Compound & Symmetry & Case & Theory & Result \\
\hline
Co3Ni & P63/mmc & - & r2SCAN & avg. on-site spring constant k of Co 173 N/m; avg. on-site spring constant k of Ni 173 N/m \\
Sr₃GeSe₄ & Pmn2₁ & - & r²SCAN and r²SCAN+rVV10 & static dielectric constant 36.5 \\
AuCoS₂ & R3̄m & hole carriers & HSE06+SOC & maximum power factor divided by relaxation time at 300 K with a Seebeck coefficient magnitude of at least 100 μV/K 3.2 ×10¹⁰ W/(m K² s); maximum power factor divided by relaxation time at 600 K with a Seebeck coefficient magnitude of at least 100 μV/K 17 ×10¹⁰ W/(m K² s) \\
lithium gadolinium tetraphosphate (LiGdP₄O₁₂) & C2/c & - & r²SCAN and HSE06 & frequency ω of the strongest infrared-active mode 1032 cm^-1; intensity of the strongest IR band 2820 km/mol; combined IR intensity of all vibrational modes 13557 km/mol; highest polar longitudinal optical phonon frequency 1338 cm^-1 \\